* Co3BSn in Pm-3m, neutral Sn vacancy, 35-atom cell, from the pure elements: WC (remark: doubtful: it includes the strain energy of another functional's geometry) E<sub>form</sub> 3.48 eV
* MnGa4Al in I4/mcm, neutral H interstitial, 24-atom cell, from the pure elements: HSE06 hybrid DFT (remark: doubtful: it includes the strain energy of another functional's geometry) E<sub>form</sub> 0.85 eV
* indium gallium phosphide In<sub>5</sub>GaP<sub>6</sub> in P3m1, trigonal, neutral In vacancy (site 3 of 5), 36-atom supercell, referenced to the pure elements: r2SCAN meta-GGA E<sub>form</sub> 4.57 eV
* BaPt2Zn2 in I4/mmm, neutral Pt interstitial, 25-atom cell, from the pure elements: r2SCAN meta-GGA E<sub>form</sub> 1.10 eV
* Ti2NbRh3 in P4/mmm, neutral Rh vacancy (14-fold site), 24-atom cell, from the pure elements: r2SCAN meta-GGA E<sub>form</sub> 2.23 eV
* Sc<sub>2</sub>HfIn<sub>3</sub> intermetallic in P4/mmm, tetragonal, neutral In vacancy (next to 4 In and 8 Sc), 24-atom supercell, referenced to the pure elements: DFT (PBEsol) E<sub>form</sub> 2.28 eV
* barium aluminum tantalate (Ba<sub>2</sub>AlTaO<sub>6</sub>) in Fm-3m, cubic, neutral Ta antisite on the Al site, 40-atom supercell, referenced to the pure elements: r2SCAN meta-GGA E<sub>form</sub> 2.36 eV
* YPd<sub>3</sub>Au<sub>4</sub> intermetallic in C2/m, monoclinic, neutral Y self-interstitial, 32-atom supercell, referenced to the pure elements: PET-OMat-S (machine-learned potential) (remark: doubtful: a label or description may not fit the structure that was computed) E<sub>form</sub> -0.85 eV
* strontium silver copper phosphide Sr<sub>2</sub>AgCu<sub>3</sub>P<sub>4</sub> in P-4m2, tetragonal, neutral Cu antisite on the P site (site 1 of 3), 30-atom supercell, referenced to the pure elements: r2SCAN+SOC (remark: doubtful: it includes the strain energy of another functional's geometry) E<sub>form</sub> 0.31 eV
* magnesium zinc oxide MgZn<sub>3</sub>O<sub>4</sub> in I4/mmm, tetragonal, neutral Zn vacancy (site 1 of 2), 40-atom supercell, referenced to the pure elements: r2SCAN meta-GGA E<sub>form</sub> 4.33 eV
* CaPdNiAl<sub>5</sub> intermetallic in Imm2, orthorhombic, neutral Ca vacancy, 32-atom supercell, referenced to the pure elements: r2SCAN meta-GGA E<sub>form</sub> 3.62 eV
* Hf<sub>4</sub>C<sub>3</sub>Sb in P6<sub>3</sub>/mmc, hexagonal, neutral C vacancy (site 1 of 2), 48-atom supercell, referenced to the pure elements: r2SCAN meta-GGA (remark: doubtful) E<sub>form</sub> 2.10 eV
* Mg<sub>2</sub>ZrPt<sub>9</sub> intermetallic in P4/mmm, tetragonal, neutral Mg antisite on the Pt site (site 1 of 4), 24-atom supercell, referenced to the pure elements: DFT (PBEsol) E<sub>form</sub> 0.55 eV
* PtAu<sub>7</sub> intermetallic in Fm-3m, cubic, neutral Au self-interstitial, 32-atom host supercell, Pt-rich regime: PET-OMat-S (machine-learned potential) E<sub>form</sub> 3.57 eV
* Zr<sub>2</sub>AgIn intermetallic in P4/mmm, tetragonal, neutral Zr vacancy, 32-atom supercell, referenced to the pure elements: DFT (PBEsol) E<sub>form</sub> 2.00 eV
* SrMg11Ni in C2/m, neutral Mg vacancy (next to 12 Mg, 1 Ni and 1 Sr), 52-atom cell, from the pure elements: DFT (PBEsol) E<sub>form</sub> 0.88 eV
* Ti<sub>4</sub>Mo intermetallic in P-1, triclinic, neutral Ti antisite on the Mo site, 30-atom host supercell, Ti-rich regime: MS-B86bl (remark: doubtful: it includes the strain energy of another functional's geometry) E<sub>form</sub> 0.35 eV
* HfNb<sub>5</sub>C<sub>3</sub>N<sub>3</sub> in P3m1, trigonal, neutral C vacancy (site 3 of 3), 48-atom supercell, referenced to the pure elements: HSE06 hybrid DFT (remark: doubtful: it includes the strain energy of another functional's geometry) E<sub>form</sub> 1.25 eV
* zirconium titanium carbide ZrTi<sub>5</sub>C<sub>6</sub> in P4/mmm, tetragonal, neutral Zr vacancy, 48-atom supercell, referenced to the pure elements: r2SCAN+D3(BJ) E<sub>form</sub> 9.21 eV
* Ti6PtGe2 in P-62m, neutral Ge vacancy, 27-atom cell, from the pure elements: BEEF-vdW (remark: doubtful: it includes the strain energy of another functional's geometry) E<sub>form</sub> 3.65 eV
* barium nickel germanide Ba<sub>2</sub>NiGe in R3m, rhombohedral, neutral Ba vacancy (site 2 of 2), 28-atom supercell, referenced to the pure elements: r2SCAN meta-GGA E<sub>form</sub> 2.20 eV
* Cs<sub>2</sub>GeBr<sub>6</sub> in Fm-3m, cubic, neutral Br antisite on the Ge site, 36-atom supercell, referenced to the pure elements: HSE06 hybrid DFT E<sub>form</sub> 4.93 eV
* sodium indium phosphide NaInP in C2/m, monoclinic, neutral Na vacancy, 36-atom supercell, referenced to the pure elements: HSE06 hybrid DFT (remark: doubtful: it includes the strain energy of another functional's geometry) E<sub>form</sub> 1.52 eV
* hafnium titanium carbide Hf<sub>5</sub>Ti<sub>3</sub>C<sub>8</sub> in P1, triclinic, neutral Ti antisite on the Hf site (site 3 of 5), 48-atom supercell, referenced to the pure elements: OFR2 (remark: doubtful: it includes the strain energy of another functional's geometry) E<sub>form</sub> 0.43 eV